First-principles data

| crystal | symmetry | case | method | result |
|---|---|---|---|---|
| AlAsGaP | No. 156 | +1% (0001) biaxial strain | GLLB-SC | conduction-band effective mass 0.17 m0 |
| IIn4O4P | No. 12 | +2% uniaxial deformation along [100] | DFT (r2SCAN) | maximum first-shell bond length around phosphorus 2.657 angstrom; mean lateral strain ε_lat -0.626 % |
| ScVPSb | P63mc | at 10 GPa | PW91 | average volume per atom 17.3 Å³/atom |
| AgInCl4 (silver indium chloride) | No. 12 | - | PBE+D3(BJ) | shortest In nearest-neighbour distance 2.477 angstrom; maximum first-shell bond length around indium 2.607 angstrom |